Calculated properties

According to rVV10, rock-salt PbSe (Fm-3m) (-1% biaxial strain in the (110) plane) has an E$_{strained}$ − E$_{unstrained}$ of 1.779 meV per atom and an avg. in-plane stress (+ = tension) of -0.952 GPa.

According to r2SCAN, Y$_{2}$OH$_{4}$ (R$\bar{3}$m, no. 166) has a computed E$_{gap}$ of 1.44 eV.